First-principles data

Compound & Space group & Method & C$_{abs}$/V of a small sphere in water (400–700 nm) [μm²/μm³] & C$_{abs}$/V of a small sphere in water (700–1350 nm) [μm²/μm³] \\
\hline
NiCu2Zn9 & P-1 & r²SCAN & 12 & 3.6 \\
GaAu$_{2}$Y$_{3}$ & P4/mmm, #123 & r²SCAN & 21 & 6.2 \\
InNi$_{2}$Sc$_{4}$Ge$_{4}$ & C2/m, #12 & r²SCAN & 13 & 4.8 \\
Ta3Au2 & I4/mmm & r²SCAN & 10 & 4.6 \\
Cu$_{2}$MgSc & Fm$\bar{3}$m, #225 & r²SCAN & 30 & 3.8 \\
Cu2Sb-type manganese aluminum germanide & P4/nmm, #129 & r²SCAN & 11 & 4.6 \\
tetragonal intermetallic Ti$_{2}$CrIr & P4/mmm, no. 123 & r²SCAN & 9.0 & 3.4 \\
ordered YGa$_{1.5}$Al$_{0.5}$ & Fmmm, #69 & r²SCAN & 13 & 6.8 \\
Sc3ZrSn2C2 & P3m1 & r²SCAN & 16 & 5.0 \\
ZnAu$_{2}$SrSi & I$\bar{4}$m2, #119 & r²SCAN & 15 & 5.1 \\
Ti$_{6}$BP$_{2}$ & P$\bar{6}$2m, #189 & r²SCAN & 14 & 3.7 \\
ordered LaRhGe$_{0.5}$Si$_{0.5}$ & P4mm, #99 & r²SCAN & 14 & 5.3 \\